Computed values

Crystal, Symmetry, Functional, r2SCAN Eg w/o SOC [eV]
Ba2O6RbRe, P21/c, r²SCAN, 2.51
Cl6ScSrTl, P-31c, r²SCAN, 3.56